Relaxed structures from a DFT study of interstitial N at the Si core of the basal 90° Shockley partial in SiC (P63mc)

They can include metastable forms and reference structures, such as a clean host or a free molecule. Learned potentials proposed many of the starting structures, and made any amorphous part.

The defect in the dipole's cell (C448NSi448, charge +2, net moment 1 μB), relaxed in r2SCAN:
897
Lattice="19.5527 -20.1928 -1.5565 17.7566 20.1928 1.5522 0 0 12.3107" pbc="T T T"
C 8.889 -5.501 -0.065
C 17.574 -17.963 -0.015
Si 19.374 -17.34 -0.011
C 19.455 -15.448 -0.012
Si 15.951 -14.783 -0.016
Si 21.247 -14.824 -0.013
C 15.974 -12.898 -0.014
C 21.284 -12.922 -0.015
Si 14.214 -12.26 -0.015
Si 19.515 -12.286 -0.014
Si 24.854 -12.315 -0.021
C 14.208 -10.393 -0.015
C 19.522 -10.395 -0.013
C 24.866 -10.402 -0.016
Si 12.432 -9.781 -0.017
Si 17.745 -9.762 -0.012
Si 23.084 -9.762 -0.013
Si 28.434 -9.771 -0.018
C 12.413 -7.911 -0.021
C 17.721 -7.871 -0.011
C 23.074 -7.85 -0.009
C 28.442 -7.838 -0.012
Si 8.883 -7.348 -0.038
Si 14.172 -7.277 -0.014
Si 19.489 -7.242 -0.009
Si 24.854 -7.214 -0.009
Si 30.236 -7.22 -0.021
C 14.13 -5.402 -0.009
C 19.437 -5.351 -0.006
C 24.825 -5.299 -0.003
C 30.261 -5.297 -0.027
Si 10.644 -4.883 -0.021
Si 5.408 -4.811 -0.023
Si 15.874 -4.746 -0.006
Si 21.199 -4.711 -0.006
Si 26.612 -4.658 0.013
Si 32.081 -4.696 -0.016
C 10.652 -3.053 -0.009
C 5.488 -2.925 -0.02
C 15.774 -2.855 0.003
C 21.087 -2.813 -0.006
C 32.154 -2.78 -0.021
Si 13.988 -2.252 0.004
Si 3.789 -2.238 0.009
Si 19.263 -2.2 -0.002
Si 24.654 -2.139 0.023
Si 30.371 -2.12 -0.032
C 13.786 -0.365 0.028
C 19.06 -0.314 0.001
C 24.323 -0.252 0.01
C 35.998 -0.302 -0.003
C 26.561 -2.723 0.058
C 4.052 -0.346 0.069
Si 5.932 0.243 0.121
Si 11.991 0.23 0.071
Si 27.473 0.61 0.078
Si 9.406 0.205 1.201
C 8.071 -3.026 1.361
C 8.969 2.095 1.412
C 20.229 -17.98 1.531
C 22.12 -15.467 1.527
C 16.806 -15.43 1.524
Si 23.922 -14.853 1.52
Si 18.589 -14.805 1.525
C 13.331 -12.872 1.523
C 18.624 -12.911 1.525
C 23.954 -12.941 1.52
Si 16.861 -12.276 1.525
Si 22.18 -12.298 1.524
C 11.551 -10.404 1.522
C 16.861 -10.395 1.525
C 22.191 -10.397 1.526
C 27.54 -10.413 1.521
Si 9.774 -9.8 1.519
Si 15.087 -9.768 1.525
Si 20.409 -9.763 1.527
Si 25.761 -9.764 1.524
C 9.765 -7.939 1.508
C 15.064 -7.888 1.524
C 20.391 -7.863 1.53
C 25.761 -7.839 1.529
Si 11.53 -7.319 1.523
Si 16.825 -7.253 1.528
Si 22.165 -7.233 1.53
Si 27.548 -7.206 1.532
C 6.256 -5.455 1.513
C 11.509 -5.46 1.528
C 16.773 -5.369 1.532
C 22.118 -5.335 1.534
C 27.554 -5.277 1.541
Si 8.029 -4.874 1.455
Si 13.241 -4.783 1.529
Si 18.526 -4.726 1.534
Si 23.888 -4.691 1.535
Si 29.39 -4.688 1.528
C 2.885 -2.87 1.539
C 13.168 -2.894 1.542
C 18.414 -2.832 1.538
C 23.775 -2.79 1.539
C 29.455 -2.784 1.525
Si 6.372 -2.357 1.524
Si 11.395 -2.308 1.526
Si 16.608 -2.215 1.543
Si 21.931 -2.182 1.538
Si 33.109 -2.178 1.524
C 1.34 -0.317 1.549
C 21.694 -0.296 1.538
C 33.329 -0.279 1.508
Si 19.887 0.328 1.543
Si 35.157 0.341 1.528
Si 29.949 0.482 1.501
C 3.352 2.193 1.549
C 19.73 2.22 1.544
C 30.087 2.334 1.54
Si 5.184 2.795 1.543
Si 10.754 2.756 1.515
Si 16.155 2.822 1.547
Si 21.468 2.868 1.544
Si 31.883 2.921 1.533
C 5.249 4.696 1.534
C 10.69 4.659 1.53
C 16.071 4.712 1.542
C 21.401 4.748 1.544
C 31.928 4.794 1.537
Si 7.058 5.304 1.507
Si 12.471 5.314 1.539
Si 17.839 5.356 1.542
Si 23.147 5.406 1.546
Si 28.432 5.474 1.539
C 7.078 7.227 1.525
C 12.446 7.225 1.539
C 17.801 7.25 1.542
C 23.122 7.281 1.542
C 28.428 7.33 1.537
Si 10.656 7.849 1.536
Si 16.014 7.869 1.542
Si 21.342 7.889 1.542
Si 26.653 7.926 1.541
C 10.659 9.769 1.539
C 16.008 9.765 1.542
C 21.331 9.765 1.54
C 26.645 9.781 1.534
Si 14.231 10.399 1.542
Si 19.559 10.397 1.541
Si 24.868 10.388 1.536
C 14.251 12.309 1.544
C 19.572 12.287 1.542
C 24.866 12.253 1.532
Si 16.041 12.928 1.544
Si 21.348 12.9 1.54
C 16.093 14.825 1.547
C 21.388 14.781 1.541
Si 17.892 15.449 1.547
Si 27.638 -2.245 1.563
C 11.156 -0.419 1.592
C 28.051 -0.392 1.622
C 16.394 -0.33 1.56
Si 3.152 0.302 1.566
Si 14.57 0.286 1.584
Si 24.974 0.483 1.564
C 14.385 2.179 1.55
C 24.935 2.339 1.552
Si 26.675 2.988 1.576
C 26.672 4.837 1.552
C 17.999 17.347 1.554
Si 16.253 17.994 1.55
N 26.698 0.315 1.655
C 6.744 -0.522 1.756
C 8.276 -0.526 2.47
Si 8.807 -2.355 2.904
Si 8.882 -7.335 3.042
C 8.878 -5.477 3.018
Si 10.617 -4.827 3.048
C 30.717 -0.24 3.012
Si 7.943 2.718 2.97
C 7.955 4.64 3.025
C 17.57 -17.964 3.062
Si 19.37 -17.339 3.066
C 19.452 -15.448 3.064
Si 15.954 -14.778 3.065
Si 21.244 -14.823 3.064
C 15.977 -12.896 3.064
C 21.283 -12.921 3.063
Si 14.213 -12.266 3.065
Si 19.514 -12.287 3.064
Si 24.856 -12.317 3.057
C 14.209 -10.398 3.064
C 19.521 -10.396 3.066
C 24.867 -10.403 3.063
Si 12.434 -9.786 3.061
Si 17.744 -9.764 3.065
Si 23.084 -9.763 3.065
Si 28.434 -9.77 3.062
C 12.419 -7.921 3.057
C 17.72 -7.872 3.067
C 23.075 -7.85 3.068
C 28.442 -7.837 3.072
Si 14.174 -7.278 3.062
Si 19.488 -7.243 3.069
Si 24.855 -7.214 3.069
Si 30.236 -7.221 3.074
C 14.133 -5.403 3.064
C 19.434 -5.353 3.073
C 24.826 -5.299 3.072
C 30.261 -5.299 3.082
Si 5.409 -4.817 3.063
Si 15.874 -4.744 3.071
Si 21.196 -4.714 3.074
Si 32.085 -4.703 3.072
Si 26.612 -4.65 3.076
C 5.494 -2.939 3.071
C 10.575 -2.934 3.056
C 15.771 -2.851 3.08
C 21.08 -2.818 3.077
C 32.164 -2.793 3.075
C 26.56 -2.704 3.069
Si 3.784 -2.248 3.079
Si 13.979 -2.245 3.086
Si 19.259 -2.2 3.079
Si 24.649 -2.145 3.063
Si 30.388 -2.141 3.067
C 13.701 -0.364 3.141
C 3.97 -0.35 3.108
C 19.047 -0.315 3.078
C 24.303 -0.266 3.081
C 35.992 -0.302 3.072
Si 5.766 0.24 3.145
Si 0.504 0.322 3.091
Si 17.244 0.312 3.088
Si 22.491 0.353 3.09
Si 32.543 0.376 3.053
C 6.068 2.13 3.066
C 11.664 2.121 3.086
C 17.073 2.205 3.084
C 22.357 2.244 3.087
C 32.7 2.26 3.072
C 27.569 2.434 3.129
Si 2.49 2.83 3.091
Si 13.454 2.782 3.09
Si 18.824 2.844 3.082
Si 24.073 2.929 3.099
Si 34.491 2.877 3.074
Si 29.302 3.037 3.088
C 13.38 4.681 3.08
C 18.744 4.73 3.081
C 24.037 4.794 3.092
C 29.312 4.87 3.078
Si 9.76 5.276 3.064
Si 15.158 5.335 3.082
Si 20.5 5.376 3.082
Si 25.785 5.448 3.092
Si 31.082 5.456 3.076
C 9.76 7.206 3.074
C 15.124 7.238 3.081
C 20.466 7.262 3.08
C 25.774 7.309 3.081
Si 7.979 7.857 3.068
Si 13.335 7.857 3.08
Si 18.684 7.879 3.08
Si 23.995 7.907 3.08
Si 29.315 7.931 3.077
C 13.334 9.766 3.081
C 18.674 9.765 3.08
C 23.986 9.77 3.076
Si 11.555 10.412 3.079
Si 16.9 10.398 3.081
Si 22.212 10.392 3.078
C 11.569 12.339 3.082
C 16.919 12.298 3.082
C 22.217 12.271 3.078
Si 13.367 12.947 3.082
Si 18.701 12.918 3.082
Si 23.99 12.871 3.071
C 18.752 14.808 3.084
C 13.408 14.854 3.083
Si 20.539 15.428 3.082
Si 15.221 15.466 3.085
C 15.318 17.369 3.087
Si 18.91 17.979 3.093
Si 11.82 0.221 3.187
Si 27.672 0.621 3.276
Si 8.339 0.214 4.292
C 8.057 -3.005 4.494
Si 30.016 0.544 4.53
C 8.797 2.081 4.502
C 20.229 -17.979 4.604
Si 22.04 -17.359 4.608
C 22.119 -15.465 4.601
C 16.805 -15.433 4.603
Si 23.921 -14.852 4.595
Si 18.589 -14.806 4.604
C 13.325 -12.884 4.602
C 18.624 -12.912 4.604
C 23.954 -12.94 4.595
Si 16.86 -12.277 4.604
Si 22.18 -12.297 4.601
C 11.552 -10.404 4.599
C 16.861 -10.395 4.604
C 22.191 -10.396 4.604
C 27.539 -10.414 4.598
Si 9.774 -9.801 4.594
Si 15.087 -9.768 4.602
Si 20.41 -9.763 4.605
Si 25.761 -9.762 4.602
C 9.766 -7.941 4.58
C 15.063 -7.886 4.602
C 20.392 -7.862 4.607
C 25.76 -7.836 4.608
Si 11.529 -7.316 4.587
Si 16.824 -7.253 4.606
Si 22.167 -7.23 4.608
Si 27.543 -7.194 4.611
C 6.257 -5.461 4.595
C 11.507 -5.454 4.58
C 16.772 -5.369 4.61
C 22.122 -5.331 4.612
C 27.533 -5.252 4.622
Si 8.02 -4.865 4.554
Si 13.248 -4.794 4.603
Si 18.525 -4.726 4.612
Si 23.896 -4.685 4.614
Si 29.338 -4.626 4.607
C 2.888 -2.865 4.619
C 13.182 -2.915 4.614
C 18.412 -2.833 4.618
C 23.801 -2.783 4.616
C 29.334 -2.641 4.601
Si 11.415 -2.361 4.626
Si 6.376 -2.298 4.607
Si 16.609 -2.215 4.62
Si 21.935 -2.181 4.616
Si 33.122 -2.18 4.606
Si 27.398 -2.083 4.647
C 1.355 -0.317 4.638
C 16.407 -0.33 4.628
C 21.664 -0.3 4.612
C 33.337 -0.281 4.597
Si 14.595 0.288 4.642
Si 19.871 0.327 4.619
Si 35.157 0.34 4.61
Si 25.084 0.394 4.62
C 3.367 2.188 4.632
C 14.4 2.181 4.624
C 19.722 2.22 4.621
C 24.971 2.285 4.628
C 30.123 2.376 4.617
Si 10.685 2.683 4.598
Si 5.204 2.781 4.626
Si 16.162 2.825 4.623
Si 21.459 2.869 4.622
Si 31.899 2.941 4.617
C 10.657 4.618 4.609
C 5.256 4.686 4.614
C 16.075 4.714 4.62
C 21.397 4.751 4.621
C 26.669 4.84 4.636
C 31.936 4.807 4.615
Si 7.065 5.291 4.586
Si 12.454 5.294 4.616
Si 17.841 5.357 4.62
Si 23.141 5.418 4.622
Si 28.432 5.465 4.626
C 7.081 7.219 4.603
C 12.438 7.214 4.617
C 17.802 7.251 4.619
C 23.119 7.288 4.618
C 28.43 7.324 4.618
Si 10.654 7.849 4.613
Si 16.015 7.87 4.619
Si 21.34 7.892 4.619
Si 26.653 7.922 4.619
C 10.659 9.77 4.617
C 16.009 9.765 4.619
C 21.329 9.767 4.617
C 26.645 9.778 4.61
Si 14.231 10.402 4.619
Si 19.558 10.397 4.619
Si 24.869 10.389 4.613
C 14.251 12.312 4.62
C 19.571 12.287 4.62
C 24.868 12.257 4.609
Si 16.042 12.929 4.621
Si 21.347 12.899 4.618
C 16.093 14.826 4.622
C 21.388 14.779 4.619
Si 17.892 15.45 4.624
C 17.998 17.35 4.63
Si 16.25 17.994 4.627
C 6.593 -0.402 4.686
C 26.935 -0.22 4.732
Si 3.18 0.297 4.665
Si 26.674 2.993 4.673
C 11.025 -0.532 4.836
C 9.483 -0.553 5.512
Si 8.974 -2.384 5.969
C 17.58 -17.964 6.137
Si 19.376 -17.34 6.143
C 19.456 -15.448 6.142
Si 15.947 -14.788 6.141
Si 21.247 -14.824 6.142
C 15.973 -12.901 6.141
C 21.285 -12.922 6.141
Si 14.211 -12.265 6.14
Si 19.516 -12.286 6.142
Si 24.854 -12.315 6.134
C 14.207 -10.396 6.139
C 19.522 -10.395 6.143
C 24.866 -10.401 6.14
Si 12.432 -9.781 6.137
Si 17.745 -9.763 6.142
Si 23.085 -9.76 6.143
Si 28.434 -9.77 6.138
C 12.413 -7.911 6.134
C 17.721 -7.871 6.144
C 23.077 -7.847 6.146
C 28.443 -7.836 6.144
Si 8.883 -7.348 6.117
Si 14.172 -7.276 6.141
Si 19.489 -7.242 6.146
Si 24.858 -7.207 6.148
Si 30.236 -7.216 6.137
C 8.889 -5.501 6.09
C 14.13 -5.402 6.146
C 30.26 -5.293 6.132
Si 10.644 -4.883 6.135
Si 5.408 -4.811 6.132
Si 15.874 -4.745 6.15
Si 32.083 -4.698 6.141
C 10.653 -3.053 6.146
C 5.488 -2.925 6.135
C 32.16 -2.787 6.136
Si 30.378 -2.129 6.126
C 24.244 -0.268 6.124
C 36 -0.303 6.144
C 30.648 -0.229 6.087
Si 22.483 0.351 6.142
Si 32.517 0.377 6.129
C 11.691 2.122 6.142
Si 7.954 2.721 6.089
C 7.959 4.644 6.124
Si 9.761 5.28 6.144
Si 7.979 7.857 6.145
Si 23.991 12.869 6.15
C 19.435 -5.352 6.15
C 24.831 -5.29 6.155
Si 21.198 -4.712 6.152
Si 26.618 -4.627 6.179
C 15.775 -2.855 6.159
C 21.083 -2.816 6.156
C 26.57 -2.674 6.226
Si 13.988 -2.252 6.16
Si 3.789 -2.238 6.164
Si 19.26 -2.199 6.158
Si 24.641 -2.13 6.173
C 13.787 -0.365 6.185
C 4.052 -0.346 6.224
C 19.048 -0.314 6.167
Si 11.991 0.23 6.227
Si 0.498 0.323 6.163
Si 17.235 0.312 6.174
C 6.099 2.14 6.182
C 17.07 2.204 6.166
C 22.353 2.245 6.154
C 32.698 2.258 6.15
C 27.52 2.365 6.214
Si 13.467 2.794 6.154
Si 18.824 2.843 6.163
Si 24.066 2.939 6.155
Si 34.49 2.874 6.155
Si 29.268 2.964 6.18
C 13.385 4.688 6.156
C 18.744 4.729 6.161
C 24.034 4.802 6.154
C 29.298 4.826 6.162
Si 15.162 5.338 6.157
Si 20.501 5.375 6.161
Si 31.069 5.437 6.157
Si 25.783 5.454 6.171
C 9.76 7.208 6.151
C 15.126 7.24 6.157
C 20.466 7.262 6.159
C 25.773 7.314 6.159
Si 13.336 7.856 6.155
Si 18.684 7.879 6.159
Si 23.994 7.908 6.158
Si 29.315 7.932 6.155
C 13.336 9.764 6.156
C 18.674 9.765 6.158
C 23.985 9.771 6.153
Si 11.557 10.407 6.157
Si 16.899 10.398 6.158
Si 22.211 10.392 6.156
C 11.575 12.328 6.161
C 16.918 12.298 6.159
C 22.217 12.27 6.155
Si 13.37 12.943 6.161
Si 18.701 12.918 6.159
C 13.415 14.849 6.163
C 18.752 14.81 6.161
Si 20.539 15.43 6.161
Si 15.225 15.464 6.163
C 15.326 17.366 6.165
Si 18.912 17.979 6.172
Si 5.932 0.243 6.277
Si 27.182 0.556 6.498
Si 9.405 0.205 7.356
C 8.071 -3.026 7.516
Si 8.029 -4.874 7.61
Si 25.087 0.536 7.567
C 8.969 2.095 7.567
C 20.231 -17.98 7.686
C 22.12 -15.467 7.682
C 16.81 -15.429 7.678
Si 23.922 -14.853 7.675
Si 18.591 -14.804 7.679
C 13.329 -12.874 7.679
C 18.625 -12.91 7.68
C 23.954 -12.941 7.675
Si 16.862 -12.275 7.679
Si 22.181 -12.297 7.679
C 11.551 -10.402 7.677
C 16.862 -10.394 7.68
C 22.192 -10.396 7.681
C 27.54 -10.413 7.676
Si 9.774 -9.799 7.674
Si 15.087 -9.768 7.679
Si 20.41 -9.762 7.682
Si 25.761 -9.762 7.679
C 9.765 -7.938 7.663
C 15.064 -7.888 7.679
C 20.392 -7.862 7.685
C 25.763 -7.836 7.685
Si 11.53 -7.318 7.678
Si 16.825 -7.253 7.683
Si 22.167 -7.23 7.686
Si 27.549 -7.198 7.686
C 6.256 -5.454 7.669
C 11.509 -5.46 7.683
C 16.773 -5.369 7.688
C 22.12 -5.332 7.69
C 27.557 -5.27 7.695
Si 13.241 -4.783 7.684
Si 18.525 -4.726 7.69
Si 23.891 -4.684 7.692
Si 29.384 -4.666 7.685
C 2.885 -2.87 7.694
C 13.168 -2.894 7.698
C 18.413 -2.833 7.697
C 23.78 -2.784 7.698
C 29.453 -2.761 7.684
Si 6.371 -2.357 7.68
Si 11.395 -2.308 7.681
Si 16.608 -2.215 7.701
Si 21.937 -2.18 7.696
Si 33.119 -2.179 7.68
Si 27.662 -2.103 7.744
C 11.155 -0.42 7.748
C 1.339 -0.317 7.703
C 16.394 -0.33 7.721
C 21.701 -0.295 7.698
C 33.357 -0.282 7.657
Si 3.151 0.302 7.721
Si 14.57 0.286 7.742
Si 19.893 0.329 7.703
Si 35.166 0.339 7.678
Si 29.938 0.402 7.68
C 3.352 2.193 7.704
C 14.385 2.179 7.707
C 19.731 2.22 7.7
C 30.091 2.292 7.704
C 24.92 2.384 7.704
Si 5.184 2.795 7.698
Si 10.754 2.756 7.67
Si 16.155 2.822 7.704
Si 21.47 2.868 7.698
Si 31.869 2.905 7.695
Si 26.662 3.008 7.74
C 5.249 4.696 7.689
C 10.69 4.659 7.685
C 16.071 4.712 7.699
C 21.401 4.749 7.7
C 31.925 4.785 7.693
C 26.67 4.855 7.717
Si 7.058 5.304 7.662
Si 12.471 5.314 7.694
Si 17.839 5.356 7.699
Si 23.147 5.409 7.702
Si 28.43 5.473 7.695
C 7.078 7.227 7.68
C 12.446 7.225 7.695
C 17.801 7.251 7.698
C 23.122 7.284 7.698
C 28.429 7.33 7.692
Si 10.656 7.849 7.692
Si 16.014 7.869 7.697
Si 21.342 7.89 7.697
Si 26.653 7.927 7.696
C 10.659 9.769 7.695
C 16.009 9.765 7.697
C 21.33 9.766 7.695
C 26.645 9.782 7.689
Si 14.231 10.399 7.697
Si 19.558 10.397 7.697
Si 24.867 10.388 7.692
C 14.252 12.309 7.699
C 19.572 12.287 7.697
C 24.866 12.253 7.687
Si 16.042 12.928 7.699
Si 21.347 12.9 7.695
C 16.094 14.825 7.701
C 21.388 14.781 7.696
Si 17.892 15.449 7.702
C 18 17.347 7.708
Si 16.254 17.993 7.704
C 6.743 -0.522 7.912
C 28.166 -0.238 7.858
C 8.275 -0.526 8.625
Si 8.807 -2.355 9.059
Si 7.943 2.718 9.126
C 17.576 -17.962 9.218
Si 19.372 -17.339 9.222
C 19.454 -15.447 9.219
Si 15.961 -14.771 9.217
Si 21.245 -14.822 9.219
C 15.981 -12.891 9.219
C 21.283 -12.921 9.218
Si 14.216 -12.263 9.217
Si 19.515 -12.286 9.219
Si 24.856 -12.317 9.212
C 14.209 -10.396 9.218
C 19.521 -10.395 9.221
C 24.867 -10.403 9.217
Si 12.434 -9.785 9.216
Si 17.744 -9.763 9.22
Si 23.085 -9.761 9.22
Si 28.434 -9.769 9.216
C 12.419 -7.921 9.212
C 17.721 -7.872 9.222
C 23.077 -7.848 9.224
C 28.443 -7.837 9.224
Si 8.882 -7.335 9.198
Si 14.174 -7.278 9.216
Si 19.489 -7.242 9.224
Si 24.858 -7.209 9.224
Si 30.236 -7.216 9.227
C 8.878 -5.477 9.173
C 14.133 -5.403 9.219
C 19.436 -5.352 9.228
C 24.832 -5.292 9.226
C 30.262 -5.292 9.235
Si 5.409 -4.816 9.218
Si 10.617 -4.827 9.203
Si 15.873 -4.744 9.227
Si 21.199 -4.711 9.229
Si 32.089 -4.703 9.226
Si 26.62 -4.636 9.222
C 5.494 -2.939 9.226
C 10.574 -2.934 9.211
C 15.77 -2.852 9.236
C 21.085 -2.816 9.235
C 32.179 -2.802 9.231
C 26.576 -2.694 9.218
Si 3.784 -2.248 9.234
Si 13.978 -2.246 9.242
Si 19.264 -2.201 9.236
Si 24.684 -2.127 9.205
Si 30.414 -2.12 9.221
C 19.06 -0.315 9.24
C 35.995 -0.302 9.23
C 24.426 -0.238 9.172
C 30.816 -0.247 9.173
Si 0.505 0.322 9.247
Si 17.25 0.312 9.248
Si 22.56 0.362 9.213
Si 32.568 0.366 9.207
C 6.068 2.13 9.221
C 11.664 2.12 9.241
C 17.077 2.205 9.24
C 22.364 2.246 9.24
C 32.718 2.258 9.224
Si 2.49 2.83 9.246
Si 13.454 2.783 9.246
Si 18.828 2.844 9.238
Si 34.496 2.877 9.227
Si 29.29 3.017 9.232
C 7.955 4.64 9.18
C 13.38 4.681 9.236
C 18.746 4.73 9.237
C 29.306 4.861 9.228
Si 9.76 5.276 9.219
Si 15.158 5.335 9.238
Si 20.502 5.375 9.238
Si 25.782 5.46 9.248
Si 31.079 5.451 9.23
C 9.759 7.206 9.229
C 15.124 7.238 9.236
C 20.467 7.262 9.236
C 25.773 7.319 9.238
Si 7.979 7.857 9.223
Si 13.335 7.858 9.236
Si 18.684 7.879 9.236
Si 23.994 7.91 9.237
Si 29.315 7.933 9.23
C 13.334 9.766 9.236
C 18.674 9.765 9.235
C 23.984 9.772 9.232
Si 11.555 10.413 9.235
Si 16.9 10.398 9.236
Si 22.211 10.393 9.234
C 11.569 12.34 9.238
C 16.919 12.298 9.237
C 22.217 12.272 9.233
Si 13.368 12.946 9.237
Si 18.7 12.918 9.237
Si 23.99 12.872 9.226
C 18.752 14.808 9.239
C 13.411 14.85 9.238
Si 20.539 15.428 9.238
Si 15.223 15.464 9.24
C 15.325 17.365 9.242
Si 18.91 17.979 9.248
C 13.7 -0.364 9.297
C 3.969 -0.35 9.264
Si 5.765 0.24 9.3
Si 11.82 0.221 9.343
C 27.537 2.384 9.276
Si 24.073 2.936 9.252
C 24.037 4.802 9.251
Si 27.878 0.575 9.537
Si 8.339 0.214 10.447
C 8.056 -3.005 10.65
Si 29.98 0.561 10.619
Si 9.774 -9.8 10.75
C 9.766 -7.94 10.736
Si 11.529 -7.316 10.742
C 11.507 -5.454 10.736
Si 8.02 -4.865 10.709
C 8.796 2.081 10.657
Si 7.065 5.291 10.742
C 20.228 -17.978 10.761
Si 22.039 -17.359 10.764
C 22.119 -15.465 10.757
C 16.808 -15.43 10.757
Si 23.921 -14.852 10.75
Si 18.591 -14.805 10.759
C 13.33 -12.872 10.758
C 18.625 -12.911 10.759
C 23.954 -12.94 10.751
Si 16.863 -12.273 10.759
Si 22.18 -12.298 10.756
C 11.552 -10.403 10.755
C 16.862 -10.393 10.76
C 22.191 -10.396 10.758
C 27.54 -10.414 10.752
Si 15.087 -9.766 10.757
Si 20.41 -9.762 10.76
Si 25.761 -9.763 10.757
C 15.063 -7.886 10.758
C 20.394 -7.86 10.762
C 25.761 -7.836 10.762
Si 16.825 -7.253 10.761
Si 22.169 -7.228 10.763
Si 27.545 -7.197 10.762
C 6.257 -5.46 10.75
C 16.772 -5.369 10.765
C 22.127 -5.326 10.766
C 27.536 -5.258 10.77
Si 13.248 -4.794 10.758
Si 18.525 -4.727 10.767
Si 23.902 -4.678 10.764
Si 29.34 -4.625 10.759
C 2.888 -2.865 10.775
C 13.182 -2.915 10.769
C 18.413 -2.834 10.772
C 23.819 -2.765 10.764
C 29.335 -2.633 10.756
Si 11.414 -2.362 10.781
Si 6.375 -2.298 10.762
Si 16.61 -2.216 10.775
Si 21.954 -2.18 10.767
Si 33.128 -2.177 10.761
Si 27.394 -2.105 10.805
C 6.592 -0.402 10.842
C 1.353 -0.317 10.796
C 16.408 -0.331 10.782
C 21.73 -0.295 10.757
C 33.353 -0.28 10.763
Si 3.179 0.298 10.821
Si 14.595 0.288 10.797
Si 19.903 0.329 10.77
Si 35.161 0.341 10.771
Si 25.118 0.404 10.768
C 3.366 2.188 10.788
C 14.401 2.181 10.779
C 19.73 2.219 10.777
C 24.976 2.293 10.787
C 30.159 2.406 10.758
Si 10.684 2.684 10.754
Si 5.203 2.781 10.782
Si 16.163 2.825 10.778
Si 21.467 2.867 10.777
Si 26.676 3.006 10.783
Si 31.912 2.953 10.76
C 10.656 4.619 10.765
C 5.256 4.686 10.769
C 16.075 4.714 10.775
C 21.4 4.749 10.777
C 26.671 4.849 10.789
C 31.949 4.819 10.767
Si 12.454 5.294 10.771
Si 17.842 5.357 10.775
Si 23.143 5.417 10.78
Si 28.434 5.473 10.771
C 7.081 7.219 10.758
C 12.438 7.214 10.772
C 17.802 7.251 10.775
C 23.119 7.289 10.777
C 28.43 7.33 10.771
Si 10.654 7.849 10.768
Si 16.015 7.87 10.774
Si 21.341 7.892 10.775
Si 26.653 7.927 10.774
C 10.659 9.769 10.772
C 16.009 9.765 10.774
C 21.329 9.767 10.773
C 26.645 9.781 10.767
Si 14.232 10.401 10.774
Si 19.558 10.397 10.774
Si 24.868 10.391 10.769
C 14.252 12.311 10.776
C 19.571 12.287 10.775
C 24.867 12.258 10.764
Si 16.042 12.928 10.776
Si 21.346 12.899 10.773
C 16.094 14.825 10.778
C 21.387 14.78 10.775
Si 17.892 15.45 10.779
C 18 17.35 10.786
Si 16.253 17.993 10.783
C 26.891 -0.248 10.889
C 11.025 -0.532 10.991
C 9.482 -0.553 11.667
Si 8.973 -2.384 12.124
C 30.622 -0.207 12.245
Si 7.954 2.721 12.245
Si 0.497 0.324 12.323
Si 17.241 0.312 12.323
Si 22.513 0.355 12.309
Si 32.505 0.382 12.277
C 6.099 2.14 12.337
C 11.691 2.122 12.297
C 17.073 2.204 12.319
C 22.361 2.245 12.315
C 32.702 2.264 12.304
C 27.572 2.409 12.329
Si 13.467 2.794 12.309
Si 18.826 2.842 12.317
Si 24.075 2.931 12.312
Si 34.492 2.876 12.308
Si 29.318 3.018 12.294
C 7.959 4.644 12.28
C 13.384 4.688 12.311
C 18.745 4.728 12.315
C 24.038 4.796 12.314
C 29.311 4.859 12.311
Si 9.761 5.28 12.299
Si 15.161 5.338 12.312
Si 20.501 5.374 12.315
Si 25.784 5.453 12.323
Si 31.083 5.454 12.306
C 9.76 7.208 12.306
C 15.126 7.24 12.312
C 20.466 7.261 12.314
C 25.773 7.313 12.315
Si 7.979 7.857 12.3
Si 13.336 7.856 12.31
Si 18.684 7.879 12.314
Si 23.995 7.909 12.314
Si 29.316 7.934 12.309
C 13.336 9.764 12.312
C 18.674 9.765 12.314
C 23.985 9.771 12.309
Si 11.557 10.407 12.311
Si 16.899 10.398 12.314
Si 22.211 10.392 12.311
C 11.575 12.328 12.314
C 16.918 12.298 12.315
C 22.217 12.271 12.311
Si 13.37 12.943 12.317
Si 18.701 12.918 12.315
Si 23.991 12.869 12.305
C 13.416 14.848 12.32
C 18.752 14.81 12.317
Si 20.539 15.43 12.316
Si 15.226 15.464 12.319
C 15.329 17.365 12.322
Si 18.911 17.98 12.328
